DFT results

compound, space group, method, volume [A^3/atom]
Mn6Ir2N, Pmma, DFT (r2SCAN), 13.0